Computed values

Formula & Symmetry & Method & Mean net atomic charge of Sr from Bader analysis [e] & Mean net atomic charge of Zn from Bader analysis [e] & Mean net atomic charge of Sn from Bader analysis [e] \\
\hline
Sr2Zn3Sn5 & Ibam & r2SCAN & 1.43 & -0.17 & -0.47 \\